Formula  Symmetry  System  Functional  Remark  Surface energy σ [J/m²]
Ti3WNi2  P4/mmm  (101) surface, 11.7 Å film  r2SCAN  -  2.65
Cu<sub>2</sub>YMg<sub>4</sub>(10-11) surface  R-3m  film thickness 4.1 Å  HSE06  doubtful: it includes the strain energy of another functional's geometry  1.02
ZrTiAg  I4mm  (110) surface, 8.7 Å film  PBEsol  -  1.93
AlY(001) surface  Cmcm  film thickness 4.4 Å  HSE06  doubtful: it includes the strain energy of another functional's geometry  1.26
Pd<sub>2</sub>RuSc<sub>3</sub>(101) surface  P4/mmm  film thickness 9.2 Å  vdW-DF3-opt2  doubtful: it includes the strain energy of another functional's geometry  2.04
MgSi2O5  Cmcm  (001) surface, 9.6 Å film  rigid-ion Morse (force field)  -  1.07
Sc5Co4Pd  P4/mmm  (110) surface, 6.5 Å film  MACE-MPA-0 (machine-learned potential)  -  1.54
Bi<sub>2</sub>AcLi<sub>3</sub>(11-20) surface  P-3m1  film thickness 7.1 Å  r2SCAN+SOC  doubtful: it includes the strain energy of another functional's geometry  0.70